Task: estimate the GW (G₀W₀@PBEsol) result for wurtzite GeC (at 3 GPa).
Answer: theoretical energy gap 3.2 eV

Q: What does GGA-PBE give for NiAs-type MnSb (non-spin-polarized) (remark: doubtful)?
A: The total energy relative to the ferromagnetically initialized calculation is 335.8 meV per Mn atom.

Task: estimate the GGA-PBE result for tetragonal HfNbO4 in P-4m2 (+1% uniaxial strain along [001]).
Answer: electronic DOS in a window of about ±0.2 eV centered on the Fermi energy 0.650 states/eV per atom

Q: What does GGA-PBEsol give for a two-dimensional structure of Hf$_2$SnS$_3$Se$_3$ (under an in-plane biaxial strain of +3%)?
A: The E$_{vac}$ − E$_{CBM}$ is 5.7 eV.

Task: estimate the GGA-PBEsol result for BiPO$_4$ in Cmmm.
Answer: formation energy -1.4 eV per atom
In experiments on BiPO4 (monoclinic, P21/c), the formation enthalpy is -1173 kJ/mol.

Q: What does PBE+D3(BJ) give for tungsten hafnium sulfide (W$_3$HfS$_8$) in P-6m2 ((0001) in-plane biaxial strain of -2%)?
A: The a-axis length is 3.170 Å, the lattice parameter c is 24.32 Å, the D$_{calc}$ is 7.740 g/cm3, the mean nearest-neighbour distance is 2.425 Å, the shortest Hf nearest-neighbour distance is 2.472 Å and the longest Hf bond length in the first coordination shell is 2.472 Å.

Task: estimate the GGA-PBEsol result for NaMnH3 in Pm-3m (-0.75% biaxial strain in the (111) plane) (remark: not the ground state).
Answer: maximum local spin moment 3.750 Bohr magnetons, strain energy E$_s$ 0.466 meV atom⁻¹ and mean in-plane stress σ$_∥$ (positive = tensile) -0.830 GPa

Task: estimate the GGA-PBEsol result for BaBiO$_2$Br in I4mm.
Answer: a-axis length 4.058 Å, lattice parameter c 13.45 Å, D$_{calc}$ 6.872 g/cm3 and mean nearest-neighbour distance 2.545 Å

Q: What does optB86b-vdW give for NbWSSe3 in P3m1 (+3% biaxial strain in the (0001) plane, other dimensions held)?
A: The electronic DOS in a window of about ±0.2 eV centered on the Fermi energy is 0.513 states/eV per atom.

Task: estimate the HSE06@PBE result for Ga$_2$AlAs$_2$Sb in Imm2 (under uniaxial strain of -2.25% in the [100] direction, other dimensions fixed).
Answer: theoretical min. direct gap 1.086 eV

Task: estimate the CHGNet 0.3.0 (machine-learned potential) result for aluminum gallium zinc oxide (AlGaZnO$_4$) in R3m.
Answer: mean atomic volume 11 A^3/atom

Task: estimate the HSE06@PBE result for lead tin oxide (PbSnO$_2$) in P4mm ((001) in-plane biaxial strain of +2.4%).
Answer: theoretical energy gap 1.5 eV

Task: estimate the DFT-LDA result for MoTeC$_2$Se$_2$ in P2/m.
Answer: electronic DOS in a window of about ±0.2 eV centered on the Fermi energy 0.326 states/eV per atom

Task: estimate the PBEsol+D3(BJ) result for Li6O2ClBr in P4/mmm (+3.6% uniaxial strain along [001]).
Answer: mean atomic volume 12 A^3/atom

Q: What does PET-OMAD-S (machine-learned potential) give for zinc silver bismuth oxide (Zn$_2$AgBiO$_4$) in Pmc2$_1$ ((001) in-plane biaxial strain of +3%)?
A: The strain energy E$_s$ is 12.49 meV atom⁻¹ and the mean in-plane stress σ$_∥$ (positive = tensile) is 4.631 GPa.

Task: estimate the GGA-PBEsol result for scandium indium oxide (ScInO$_3$) in R3c.
Answer: static relative permittivity 17

Q: What does GGA-PBEsol give for indium aluminum antimonide (In$_2$AlSb$_3$) in I-4m2 ((001) in-plane biaxial strain of -0.5%) (remark: without LO-TO splitting)?
A: The highest optical phonon frequency at Γ is 307 cm⁻¹.

Q: What does PBE+U give for potassium iron fluoride (KFe$_2$F$_7$) in Cmmm?
A: The mean atomic volume is 13 A^3/atom.

Q: What does GGA-PBEsol give for In2AlN3 in Immm (on the lattice of Sc2AlN3)?
A: The isotropic aggregate V$_S$ is 4.436 km s⁻¹ and the Debye temperature Θ$_D$ from the average sound velocity is 675.7 K.

Q: What does GGA-PBE give for cesium gold oxide (CsAu$_3$O$_2$) in P-3m1 (remark: doubtful)?
A: The average electron effective mass is 1.95 m_0.

Q: What does GGA-PBE give for monoclinic InGaAl8As10 in Cm?
A: The shortest As nearest-neighbour distance is 2.457 Å and the longest As bond length in the first coordination shell is 2.646 Å.

Task: estimate the GGA-PBEsol result for Ti12In2SnSi in P-6m2.
Answer: formation energy -0.3 eV per atom

Task: estimate the GGA-PBEsol result for spinel FeCo$_2$S$_4$.
Answer: electronic DOS in a window of about ±0.4 eV centered on the Fermi energy 0.667 states/eV per atom

Task: estimate the SevenNet-0 (machine-learned potential) result for NbSi$_2$C$_3$ in P3m1.
Answer: bulk modulus B$_0$ 195 GPa